Computed values

HgMgSeS in R3m, No. 160; r²SCAN; bulk modulus: 53 GPa
Ga2GeS in I-42d; r2SCAN+rVV10; bulk modulus: 67 GPa
NiAu6Zn in Fm-3m; r²SCAN; bulk modulus: 155 GPa
Ga₂Pt₄Cr in P1̄, No. 2; r²SCAN; bulk modulus: 167 GPa
Al₂NiS₄ in P3̄m1, No. 164; r2SCAN+rVV10; bulk modulus: 45 GPa
CdBiO₂Cl in P4mm, No. 99; r2SCAN+rVV10; bulk modulus: 61 GPa
Rh₂Mg₃F₁₂ in P4̄2₁m, No. 113; r²SCAN; bulk modulus: 88 GPa
Sn₂Hf in Fddd, No. 70; r²SCAN; bulk modulus: 66 GPa
SrRb₂B₃CN₂ in C2, No. 5; r2SCAN+rVV10; bulk modulus: 37 GPa
Mo6Se7 in P1; r²SCAN; bulk modulus: 32 GPa
Ti₂InLaSb₂O₁₂ in P312, No. 149; r²SCAN; bulk modulus: 158 GPa
ZnPd₂Hf in I4/mmm, No. 139; r²SCAN; bulk modulus: 169 GPa
InRh₂As in P2₁/c, No. 14; r²SCAN; bulk modulus: 144 GPa
CsCaSiTe3 in P-31m; r2SCAN+rVV10; bulk modulus: 24 GPa
InGeF₇ in P2₁, No. 4; r²SCAN; bulk modulus: 53 GPa
ScBiS₃ in Pnma, No. 62; r2SCAN+rVV10; bulk modulus: 75 GPa
Nb₃HfS₂ in P4mm, No. 99; r2SCAN+rVV10; bulk modulus: 104 GPa
Ga₁₁Os₂₀Hf₁₄ in I4/m, No. 87; r²SCAN; bulk modulus: 230 GPa
ThPd₅AgLaS₈ in Pmm2, No. 25; GGA-PBEsol; bulk modulus: 110 GPa
ordered Ta₀.₅Nb₀.₅N in P6̄m2, No. 187; r²SCAN; bulk modulus: 346 GPa
Cu₃La₃Sb₄ in I4̄3d, No. 220; r2SCAN+rVV10; bulk modulus: 77 GPa
PtCoFe₂ in P4/mmm, No. 123; r²SCAN; bulk modulus: 206 GPa
TaGe₂ in Pnma, No. 62; LDA; bulk modulus: 164 GPa
Ac₄TeSeS₄ in P2/m, No. 10; r2SCAN+rVV10; bulk modulus: 56 GPa